At the BLYP level, a Ca substitutional on Ta in Ba2LaO6Ta (space group R-3, rhombohedral) (1 out of 4) (remark: doubtful: it includes the strain energy of another functional's geometry) shows a substitution energy of 8.0 eV.
At the MACE-MPA-0 (machine-learned potential) level, Al substituting for Ge in Mn2Co3Ge (space group P-3m1) (1 in 6) shows a substitution energy of -0.6 eV.
At the DFT (PBEsol) level, an Al substitutional on Te in BaF4H2O2Te (space group Pmn21, orthorhombic) (1 out of 4) shows a substitution energy of -3.4 eV.
According to r2SCAN+D3(BJ), an Au substitutional on Si in SrSi2-type BaSi2 (1 out of 16) (remark: doubtful: it includes the strain energy of another functional's geometry) has a substitution energy of -0.9 eV.
According to r2SCAN+SOC, Hf substituting for W in NbWCr2 (space group P4/mmm) (1 in 8) (remark: doubtful: it includes the strain energy of another functional's geometry) has a substitution energy of 0.4 eV.
According to PET-OMat-S (machine-learned potential), a Hf substitutional on Zr in C3N3Nb2Zr4 (space group C2/m, monoclinic) (1 out of 12) has a substitution energy of -0.1 eV.
According to MACE-MPA-0 (machine-learned potential), a Zn substitutional on Co (site 2 of 2) in Co3Ni (space group I4/mmm, tetragonal) (1 out of 24) has a substitution energy of 0.0 eV.
According to DFT-LDA, a W substitutional on In in pyrochlore-type In2O7Si2 (1 out of 8) (remark: doubtful: it includes the strain energy of another functional's geometry) has a substitution energy of 2.3 eV.
According to PBEsol+D3(BJ), an In substitutional on Sn in Na2S6Sn2Zn (space group Fdd2, orthorhombic) (1 out of 8) (remark: doubtful: it includes the strain energy of another functional's geometry) has a substitution energy of 1.0 eV.
According to DFT (PBEsol), a Na substitutional on Ge (site 1 of 2) in GePt2 (space group P31m, trigonal) (1 out of 9) has a substitution energy of 2.3 eV.
At the r2SCAN+rVV10 level, a Si substitutional on Ga (site 1 of 2) in AlGa2In3N6 (space group R3, rhombohedral) (1 out of 4) shows a substitution energy of 0.0 eV.
According to AM05, a Se substitutional on O (next to 2 Ru and 1 W) in O5RuW (space group Amm2, orthorhombic) (1 out of 20) (remark: doubtful: it includes the strain energy of another functional's geometry) has a substitution energy of 3.7 eV.